crystal  space group  theory  result
CuAu8Sn2  Immm  r2SCAN  Sn 5p electron count per atom (filled states) 2.7; centroid of the occupied Sn 5p PDOS (EF = 0) -3.91 eV
tetragonal Pd9Cu2Ag  P4/mmm, No. 123  r2SCAN  saturation magnetisation μ_0M_s 0.049 T; spin polarization ratio at the Fermi level -6 %